Simulation summary

HSE06 predicts that oxygen vacancy near the Al<sub>2</sub>O<sub>3</sub>/GaN(0001) interface (1.1 Å into the amorphous Al2O3 from interface 2, the N face, (000-1), of GaN against Al2O3, at a site bonded to 3 Al) (remark: one site in one model; the defect moves or rebonds away from this site; this method missed its lab check) has an effective U for charge state 0 of 2.35 eV. r²SCAN predicts that a-InGaZnO (In:Ga:Zn = 1:2:1) with one O atom replaced by N (at an O site originally bonded to Ga at 1.86 Å, In at 2.06 Å, In at 2.16 Å) (remark: a learned potential made the glass; not checked against measurements, and a related check on crystals missed; a single hole may be bound too weakly; one site in one model; may include the glass's own relaxation) has an effective electron correlation energy (U) of 0.47 eV. DD-PBE0 predicts that the N_O defect in a-In-Zn-O (In/Zn = 2/1) (at an O site originally bonded to In at 2.10 Å, In at 2.18 Å, In at 2.26 Å, In at 2.26 Å) (remark: a learned potential made the glass; not checked against measurements, and a related check on crystals missed; a single hole may be bound too weakly; one site in one model) has an effective electron correlation energy (U) of -0.65 eV. DD-PBE0 predicts that O interstitial in amorphous In-Ga-Zn-O (In:Ga:Zn = 1:3:6) (at a site where it rests at charge 0 as a peroxide ion, with O bonded to Ga at 1.94 Å, Ga at 1.97 Å, Zn at 2.35 Å, and O bonded to Zn at 2.06 Å, Zn at 2.32 Å, Zn at 2.49 Å) (remark: a learned potential made the glass; not checked against measurements, and a related check on crystals missed; a single hole may be bound too weakly; one site in one model; a lower form of another sort isn't counted) has an effective electron correlation energy (U) of -0.85 eV. r²SCAN gives interstitial H near Si<sub>3</sub>N<sub>4</sub>-covered polar faces of Al<sub>0.25</sub>Ga<sub>0.75</sub>N (1.4 Å into the amorphous Si3N4 from interface 1, the metal face, (0001), of Al0.25Ga0.75N against Si3N4, bonded to 1 N at charge +1, bonded to 1 Si at charge -1) (remark: one site in one model; the defect moves or rebonds away from this site; the H stays a proton, with its electrons on the stack's own atoms; the same calculation in HSE06 missed its lab check) an effective U for charge state 0 of -1.79 eV. HISS predicts that O interstitial in amorphous In-Ga-O (In:Ga = 1:1) (at a site where it rests at charge 0 as a peroxide ion, with O bonded to In at 2.17 Å, In at 2.19 Å, and O bonded to Ga at 1.96 Å, Ga at 2.20 Å, In at 2.29 Å) (remark: a learned potential made the glass; not checked against measurements, and a related check on crystals missed; a single hole may be bound too weakly; one site in one model) has an effective electron correlation energy (U) of -1.21 eV. r²SCAN predicts that O interstitial in amorphous In-Ga-Zn-O (In:Ga:Zn = 4:2:3) (at a site where it rests at charge 0 as a peroxide ion, with O bonded to Ga at 1.89 Å, Zn at 2.09 Å, and O bonded to Ga at 2.05 Å, Zn at 2.25 Å, In at 2.40 Å) (remark: a learned potential made the glass; not checked against measurements, and a related check on crystals missed; a single hole may be bound too weakly; one site in one model) has an effective electron correlation energy (U) of -0.90 eV. HISS predicts that the N_O defect in amorphous InGaZnO<sub>4</sub> (at an O site originally bonded to Ga at 1.89 Å, Zn at 2.02 Å, In at 2.18 Å) (remark: a learned potential made the glass; not checked against measurements, and a related check on crystals missed; a single hole may be bound too weakly; one site in one model) has an effective electron correlation energy (U) of 0.75 eV. HSE06 gives an interstitial O2 molecule in amorphous In-Ga oxide (In:Ga = 2:1) (at a site beside a void where it rests at charge 0 as a triplet O2 molecule, with O bonded to In at 2.40 Å, and O bonded to In at 2.63 Å) (remark: a learned potential made the glass; not checked against measurements, and a related check on crystals missed; one site in one model) an effective electron correlation energy (U) of 1.08 eV. HISS gives interstitial hydrogen close to the interface of m-HfO<sub>2</sub>(001) with amorphous SiO<sub>2</sub> (6.3 Å into the amorphous SiO2 from interface 1, bonded to 1 O at charge +1, bonded to 1 Si at charge -1) (remark: one site in one model; its depth differs with its charge; the same calculation in HSE06 missed its lab check) an effective U for charge state 0 of -1.08 eV. HSE06 (relaxed in HSE06) gives the self-trapped-hole peroxide state (q = +2) in a-In-Ga-Zn-O with In:Ga:Zn = 10:1:1 (on atoms within a few Å of an O site at the top of the valence band, originally bonded to Ga at 1.89 Å, In at 2.10 Å, In at 2.25 Å, In at 2.38 Å) (remark: a learned potential made the glass; not checked against measurements, and a related check on crystals missed; one site in one model; includes a lasting rearrangement of the glass) an effective electron correlation energy (U) of -0.72 eV. HISS predicts that a Si dangling bond (backed by three Si, a centre of the Pb family) near the interface of Si(001)/SiO<sub>2</sub> interface (1.0 Å into the Si from interface 1) (remark: one site in one model; the same calculation in HSE06 failed its lab check) has an effective U for charge state 0 of 1.35 eV.